tetragonal Ta<sub>3</sub>W(110) slab (P4/mmm), top layer half a plane of TaW, then 2 Ta by DFT-r2SCAN -> averaged surface energy E<sub>surf</sub> 3.20 J m-2, average isotropic surface stress (positive = tensile) 2.6 N/m
Cu4TiTe4 (I-42m), (112) surface, ending in Ti over 4 Te and, on the other side, ending in Cu over 2 Cu, Cu and 4 Te by DFT-r2SCAN -> averaged surface energy E<sub>surf</sub> 0.43 J m-2, E<sub>CBM</sub> − E<sub>SS</sub> (lowest unoccupied surface state) 0.55 eV, average isotropic surface stress (positive = tensile) 0.0 N/m
cubic PaPt<sub>5</sub>(100) slab (F-43m), top layer Pt, then 2 Pt and, on the other side, top layer 2 Pt, then Pa by DFT-r2SCAN -> averaged surface energy E<sub>surf</sub> 1.95 J m-2, average isotropic surface stress (positive = tensile) 1.6 N/m
pyrite-type PdSb<sub>2</sub>(110) slab, top layer PdSb, then Sb and, on the other side, top layer Sb, then PdSb by DFT-r2SCAN -> averaged surface energy E<sub>surf</sub> 0.91 J m-2, average isotropic surface stress (positive = tensile) 0.3 N/m
WC-type MoN (P-6m2), (10-10) surface, ending in Mo over N and, on the other side, ending in N over Mo by DFT-r2SCAN -> averaged surface energy E<sub>surf</sub> 1.72 J m-2, average isotropic surface stress (positive = tensile) 4.2 N/m
CaCuRhO4 (Imma), (101) surface, ending in Cu over Ca and, on the other side, ending in Ca over O by DFT-r2SCAN -> averaged surface energy E<sub>surf</sub> 1.04 J m-2, average isotropic surface stress (positive = tensile) 0.7 N/m
CoP3 (Im-3), (211) surface, ending in half a plane of Co over P and, on the other side, ending in P over half a plane of Co and P by DFT-r2SCAN -> averaged surface energy E<sub>surf</sub> 1.84 J m-2, average isotropic surface stress (positive = tensile) -0.1 N/m
tetragonal GeTe<sub>2</sub>(101) slab (I-42d), top layer half a plane of Te, then Te and Ge by r2SCAN+rVV10 -> averaged surface energy E<sub>surf</sub> 0.33 J m-2, average isotropic surface stress (positive = tensile) 0.4 N/m
Ge2Se3S (Cm), (20-1) surface, ending in Se over S and, on the other side, ending in Se over Se and 2 Ge by r2SCAN+rVV10 -> averaged surface energy E<sub>surf</sub> 0.13 J m-2, average isotropic surface stress (positive = tensile) -0.1 N/m
hexagonal Ca<sub>2</sub>PdAuAs<sub>2</sub>(10-10) slab (P-6m2), top layer half a plane of PdAs, then AuAs and, on the other side, top layer half a plane of PdAs, then 2 Ca by DFT-r2SCAN -> averaged surface energy E<sub>surf</sub> 1.09 J m-2, average isotropic surface stress (positive = tensile) 0.8 N/m
TaV4W (F-43m), (100) surface, ending in 2 V over W and, on the other side, ending in Ta over 2 V by DFT-r2SCAN -> averaged surface energy E<sub>surf</sub> 3.35 J m-2, average isotropic surface stress (positive = tensile) 3.5 N/m
orthorhombic La<sub>3</sub>Mg<sub>4</sub>Zn<sub>4</sub>(001) slab (Immm), top layer half a plane of La, then 2 Mg and, on the other side, top layer half a plane of La, then LaZn<sub>2</sub> by DFT-r2SCAN -> averaged surface energy E<sub>surf</sub> 0.94 J m-2, average isotropic surface stress (positive = tensile) 0.6 N/m